compound & symmetry & system & method & remark & lowest principal value of the elastic dipole (positive if it expands the crystal) (charge 0) [eV] & middle principal value of the elastic dipole (positive if it expands the crystal) (charge 0) [eV] & highest principal value of the elastic dipole (positive if it expands the crystal) (charge 0) [eV] \\
\hline
monoclinic HfO2 & P21/c & La on Hf's site, in its lowest form at each charge & DD-r2SCAN & the supercell may bias an open shell's anisotropy; not checked against measurements & 13.4 & 18.4 & 26.9 \\